Calculated properties

Within HSE06 + one-dimensional multiphonon theory, a silver atom occupying a silicon lattice site in 3C-SiC [F-43m, no. 216] (spin-polarized, total moment 2 μB at charge state -1 and 1 μB at charge state -2) (remark: the spin is unsure; such values missed their lab check badly, and real capture can be far faster) is found to have a σ_n (direct multiphonon, 300 K, q = -1) of 3.6e-17 cm², a σ_n (direct multiphonon, 150 K, q = -1) of 1.2e-17 cm², a σ_n (direct multiphonon, 450 K, q = -1) of 5.2e-17 cm², a C_n (300 K, direct multiphonon capture, defect charge q = -1 before capture) of 7.5e-10 cm³/s and an E_σ for electron capture near 300 K, initial charge state q = -1 of 0.03 eV. A complex of a tin atom occupying a gallium lattice site and hydrogen at an interstitial site in wurtzite GaN (total magnetic moment 1 μB for q = +1 and 0 μB for q = 0, metastable configuration at q = +1) was studied in HISS + one-dimensional multiphonon theory with HSE06 coupling (remark: one charge is never the lowest (negative U); such values missed their lab check badly, and real capture can be far faster), where its direct non-radiative multiphonon capture cross-section for holes at room temperature, defect initially in charge state 0 equals 9.5e-17 cm².